First-principles data

When a symmetric Σ5 [001] tilt grain boundary on the (210) plane of CsCl-type RuAl containing Ru in place of Al (solute coverage 0.84 atoms/nm²) is calculated with r2SCAN meta-GGA, the min. Ru-Ru interatomic distance, d_min is 2.57 Å, the nearest-neighbour Ru–Al spacing (minimum) is 2.77 Å and the expansion normal to the boundary relative to the clean boundary is 0.01 Å.